| compound | space group | method | remark | cell volume per atom [Å³ per atom] |
|---|---|---|---|---|
| Mg₃Ag₅ | C222, no. 21 | PBEsol | - | 17 |
| In6PNAs2Sb2 | Cm | PET-MAD-S 1.6 (machine-learned potential) | - | 27 |
| MnRuO₃ | R3c, no. 161 | MACE-MPA-0 (machine-learned potential) | doubtful: it relaxed to a cell whose proportions differ from the given one's by over 8% | 11 |
| HfZrTi₂O₈ | P1, no. 1 | MACE-MPA-0 (machine-learned potential) | - | 11 |
| W2GeSi | P-6m2 | r2SCAN | - | 15 |
| Al₂In₂P₃As | Amm2, no. 38 | MACE-MPA-0 (machine-learned potential) | - | 24 |
| Zn₂NCl | Pna2₁, no. 33 | MACE-MPA-0+D3(BJ) (machine-learned potential) | - | 17 |
| Bi2Sb2Se3STe2 | Pm | PET-OMat-S+D3(BJ) (machine-learned potential) | - | 29 |
| Li₈SiGeO₈ | Amm2, no. 38 | PBEsol | - | 10 |
| NbMoW | P3̄m1, no. 164 | PBE | - | 17 |
| Sr₃CrN₃ | P6₃/m, no. 176 | PET-OMat-S (machine-learned potential) | - | 20 |
| Zr₃SnO₈ | R3̄, no. 148 | rigid-ion Morse (force field) | - | 12 |
| Pd3NiGe2Si2 | Pm | PBEsol | - | 15 |
| Si₅Ge₃ | P4̄3m, no. 215 | MACE-MPA-0 (machine-learned potential) | - | 21 |
| In2PAs | Cm | r2SCAN | - | 27 |
| Cu₄OSe | P4̄3m, no. 215 | SevenNet-l3i5 (machine-learned potential) | - | 18 |